{"formula": "CdAlAsSe", "sg": "Pmn2₁", "xc": "the study of doping limits (r2SCAN, against HSE06's band edges)", "p-type doping limit above the valence-band top [eV]": 0.52, "n-type doping limit below the conduction-band bottom [eV]": -0.14}
{"formula": "Sc2FeIr5B2", "sg": "P4/mbm", "case": "(110) surface", "xc": "r²SCAN", "adsorption energy of whole H2O in r2SCAN [eV]": -1.17}
{"formula": "Zr5InBi3", "sg": "P63/mcm", "case": "(10-10) surface", "xc": "r²SCAN", "surface energy [J/m²]": 0.96}
{"formula": "Hf₂(CN₂)N₂", "sg": "P-3m1", "case": "Sb_Hf", "xc": "the study of a defect (r2SCAN, along one configuration coordinate)", "width of the defect's emission band at half its height, at 300 K [eV]": 0.56, "defect's Huang-Rhys factor": 11.3}
{"formula": "CsCu₃O₂(0001)", "sg": "P-3m1", "xc": "r²SCAN", "surface energy [J/m²]": 0.29}
{"formula": "Hf4TaN4", "sg": "I4/m", "case": "(310) surface", "xc": "r²SCAN", "work function [eV]": 2.74}
{"formula": "SrB₂S₄", "sg": "P2₁/c", "xc": "r2SCAN+rVV10", "density [g/cm³]": 3.02, "energy above competing phases [meV/atom]": -16, "cohesive energy [eV/atom]": 4.96}
{"formula": "ordered Sn₀.₈₇₅Si₀.₁₂₅O₂", "sg": "Immm", "xc": "r²SCAN", "density [g/cm³]": 6.68, "energy above competing phases [meV/atom]": 71, "cohesive energy [eV/atom]": 4.94}